Compound, Symmetry, Case, Theory, Result
Ti3Sn, Pm-3m, "Bi substituting for Ti, 1 in 24", r²SCAN, density of states within about 0.4 eV of the Fermi level 1.248 states/eV per atom
LuCo3, "C2/m, No. 12", -, GGA-PBEsol, density of states within about 0.4 eV of the Fermi level 1.295 states/eV per atom; spin polarisation near the Fermi level -55.89 %; largest spin moment on one atom 1.463 μB